SrCaNi₄F₁₂ (C2/m) by DFT-PBEsol => volume per atom 13.1 A^3/atom
Co6ZrSi4 (P-6m2), neutral Si vacancy (6-fold site), 33-atom cell by HSE12s => D(E) averaged from about 0.4 eV below to about 0.4 eV above E_F 0.246 states/eV per atom, spin polarization near E_F -17.78 %, net spin magnetisation per cell 27.07 Bohr magnetons, maximum spin magnetic moment on a single atom 2.036 Bohr magnetons
SrScSb (100) (P4/nmm), 11.3-Å-thick slab by hybrid DFT (HSE06) (remark: doubtful: it includes the strain energy of another functional's geometry) => specific surface energy 0.77 J/m2
Sc3C2 (P-3m1), S substituting for C, 1 in 14 by sX-LDA => D(E) averaged from about 0.4 eV below to about 0.4 eV above E_F 0.365 states/eV per atom
RbIrPoO₆ (P312), neutral Cu at an interstitial site, supercell size: 27 atoms by DFT (r2SCAN) => net spin magnetisation per cell 5 Bohr magnetons, maximum spin magnetic moment on a single atom 0.835 Bohr magnetons
ScGa₃Al₂N₆ (P4̄m2), neutral vacancy on the N sublattice (site 2 of 3), supercell size: 48 atoms by DFT (r2SCAN) (remark: doubtful: the moment doesn't fit the electron count, so bands are partly filled on this k-mesh) => computed largest spacing between adjacent energy levels near the Fermi level 1.900 eV, computed occupied-unoccupied gap 0.000 eV
Ag₉Zn₂Al (P4/mmm) by r2SCAN+D3(BJ)-ATM => D(E) averaged from about 0.4 eV below to about 0.4 eV above E_F 0.273 states/eV per atom
NbW₃S₆Se₂ (P6̄m2), neutral vacancy on the Se sublattice, supercell size: 36 atoms by hybrid DFT (HSE06) => D(E) averaged from about 0.4 eV below to about 0.4 eV above E_F 0.150 states/eV per atom